Computed values

Ta2TiSiC4 [P3m1, trigonal] by PET-OMAD-S (machine-learned potential) → bulk modulus 196 GPa
YSbO4 [Cmmm] by DFT-LDA → bulk modulus 181 GPa
CoPtSi4 [P4/mmm, tetragonal] by PET-OMAD-S (machine-learned potential) → bulk modulus 166 GPa
Ca5S4Se [C2/m, monoclinic] by DFT-LDA → bulk modulus 64 GPa
Zr3V3N4 [R32] by PET-OMAD-S (machine-learned potential) → bulk modulus 226 GPa
NbW2Ir3 [P4/mmm, tetragonal] by PET-OMat-S (machine-learned potential) → bulk modulus 299 GPa
YAsO3 [R3m, rhombohedral] by MACE-MPA-0 (machine-learned potential) → bulk modulus 71 GPa
MoSi2C3 [P6_3mc, hexagonal] by MACE-MPA-0 (machine-learned potential) → bulk modulus 180 GPa
Sc3NiCu2 [P4/mmm, tetragonal] by DFT (PBEsol) → bulk modulus 105 GPa
LaCd3Al2 [P6/mmm, hexagonal] by rev-vdW-DF2 → bulk modulus 58 GPa
TiRu5Si4 [P4/mmm, tetragonal] by HSE06 hybrid DFT → bulk modulus 280 GPa
zinc-blende gallium antimonide [F-43m, cubic], 2 GPa by DFT (PBEsol) → bulk modulus 61 GPa [lab value: GaSb (F-43m) at ambient pressure: bulk modulus 56.43 GPa]
TiAuGa [F-43m] by MACE-MPA-0 (machine-learned potential) → bulk modulus 105 GPa
Ti3Mo [P4/nmm, tetragonal] by MACE-MPA-0 (machine-learned potential) (remark: doubtful: the cell is unstable against strain in DFT) → bulk modulus 93 GPa
Ga4AsP3 [Cm, monoclinic] by r2SCAN meta-GGA → bulk modulus 84 GPa
Ti2AlSb3 [P-4m2, tetragonal] by DFT (PBEsol) → bulk modulus 101 GPa